Calculated properties

According to r2SCAN, scheelite-type BaO₄W (space group I4₁/a, no. 88) has a 16 component of the elastic stiffness tensor in Voigt notation of -11.3 GPa. According to r2SCAN, Zr2NiIr (space group Pmn21) has a 11 component of the elastic stiffness tensor in Voigt notation of 231 GPa, a 12 component of the elastic stiffness tensor in Voigt notation of 132 GPa, a 13 component of the elastic stiffness tensor in Voigt notation of 155 GPa, a 22 component of the elastic stiffness tensor in Voigt notation of 167 GPa, a 23 component of the elastic stiffness tensor in Voigt notation of 160 GPa and a 33 component of the elastic stiffness tensor in Voigt notation of 231 GPa. According to r2SCAN, GdOSn (space group P4/nmm, no. 129) has a 11 component of the elastic stiffness tensor in Voigt notation of 132 GPa, a 12 component of the elastic stiffness tensor in Voigt notation of 51.1 GPa, a 13 component of the elastic stiffness tensor in Voigt notation of 50.3 GPa, a 33 component of the elastic stiffness tensor in Voigt notation of 116 GPa, a 44 component of the elastic stiffness tensor in Voigt notation of 22.1 GPa and a 66 component of the elastic stiffness tensor in Voigt notation of 67.4 GPa. At the r2SCAN level, Ag₂CaZn₁₀ (space group Fmmm, no. 69) shows a 44 component of the elastic stiffness tensor in Voigt notation of 55.3 GPa, a 55 component of the elastic stiffness tensor in Voigt notation of 26.7 GPa and a 66 component of the elastic stiffness tensor in Voigt notation of 33.9 GPa. According to r2SCAN, GeTbTi (space group I4/mmm, no. 139) has a 11 component of the elastic stiffness tensor in Voigt notation of 141 GPa, a 12 component of the elastic stiffness tensor in Voigt notation of 67.5 GPa, a 13 component of the elastic stiffness tensor in Voigt notation of 57.6 GPa, a 33 component of the elastic stiffness tensor in Voigt notation of 170 GPa, a 44 component of the elastic stiffness tensor in Voigt notation of 60.6 GPa and a 66 component of the elastic stiffness tensor in Voigt notation of 96.7 GPa. At the r²SCAN+U level, GeLa₂NiO₆ (space group P2₁/c, no. 14) shows a 46 component of the elastic stiffness tensor in Voigt notation of 4.6 GPa. According to r2SCAN, Al₄Sr₃ (space group Immm, no. 71) has a 44 component of the elastic stiffness tensor in Voigt notation of 23.1 GPa, a 55 component of the elastic stiffness tensor in Voigt notation of 22.5 GPa and a 66 component of the elastic stiffness tensor in Voigt notation of 26.2 GPa. According to r²SCAN+rVV10, ZnIn2TeS3 (space group P2/m) has a 46 component of the elastic stiffness tensor in Voigt notation of -7.1 GPa. According to r²SCAN+rVV10, Cr₃Te₄ (space group C2/m, no. 12) has a 44 component of the elastic stiffness tensor in Voigt notation of 35.3 GPa, a 55 component of the elastic stiffness tensor in Voigt notation of 31.6 GPa, a 66 component of the elastic stiffness tensor in Voigt notation of 27.5 GPa, a 15 component of the elastic stiffness tensor in Voigt notation of -9.6 GPa, a 25 component of the elastic stiffness tensor in Voigt notation of 5.8 GPa and a 35 component of the elastic stiffness tensor in Voigt notation of 4.3 GPa. At the r²SCAN+rVV10 level, C₂₄H₂₇N₃O₈SZn (space group P1, no. 1) shows a 45 component of the elastic stiffness tensor in Voigt notation of 0.6 GPa, a 46 component of the elastic stiffness tensor in Voigt notation of 1.5 GPa and a 56 component of the elastic stiffness tensor in Voigt notation of 1.7 GPa. According to r2SCAN, CoNi8Rh4 (space group C2/m) has a 44 component of the elastic stiffness tensor in Voigt notation of 148 GPa, a 55 component of the elastic stiffness tensor in Voigt notation of 94.6 GPa, a 66 component of the elastic stiffness tensor in Voigt notation of 137 GPa, a 15 component of the elastic stiffness tensor in Voigt notation of 30.2 GPa, a 25 component of the elastic stiffness tensor in Voigt notation of 10.9 GPa and a 35 component of the elastic stiffness tensor in Voigt notation of -35.7 GPa. According to r2SCAN, Bi₅Cu₂O₁₂ (space group C2/m, no. 12) has a 11 component of the elastic stiffness tensor in Voigt notation of 210 GPa, a 12 component of the elastic stiffness tensor in Voigt notation of 107 GPa, a 13 component of the elastic stiffness tensor in Voigt notation of 99.7 GPa, a 22 component of the elastic stiffness tensor in Voigt notation of 212 GPa, a 23 component of the elastic stiffness tensor in Voigt notation of 99.2 GPa and a 33 component of the elastic stiffness tensor in Voigt notation of 185 GPa. According to r2SCAN, O₉Se₃Zr (space group Cc, no. 9) has a 11 component of the elastic stiffness tensor in Voigt notation of 82.5 GPa, a 12 component of the elastic stiffness tensor in Voigt notation of 27.7 GPa, a 13 component of the elastic stiffness tensor in Voigt notation of 37.0 GPa, a 22 component of the elastic stiffness tensor in Voigt notation of 58.9 GPa, a 23 component of the elastic stiffness tensor in Voigt notation of 23.0 GPa and a 33 component of the elastic stiffness tensor in Voigt notation of 48.9 GPa. At the r²SCAN+rVV10 level, O₇P₂Sn₂ (space group P1̄, no. 2) shows a 11 component of the elastic stiffness tensor in Voigt notation of 38.9 GPa, a 12 component of the elastic stiffness tensor in Voigt notation of 4.7 GPa, a 13 component of the elastic stiffness tensor in Voigt notation of 13.9 GPa, a 22 component of the elastic stiffness tensor in Voigt notation of 41.6 GPa, a 23 component of the elastic stiffness tensor in Voigt notation of 1.9 GPa and a 33 component of the elastic stiffness tensor in Voigt notation of 45.5 GPa. At the r²SCAN+rVV10 level, BaCuErSe₃ (space group Cmcm, no. 63) shows a 44 component of the elastic stiffness tensor in Voigt notation of 16.3 GPa, a 55 component of the elastic stiffness tensor in Voigt notation of 32.2 GPa and a 66 component of the elastic stiffness tensor in Voigt notation of 44.8 GPa. At the r2SCAN level, Ag₂CaF₈Ti (space group P2/m, no. 10) shows a 46 component of the elastic stiffness tensor in Voigt notation of 2.4 GPa.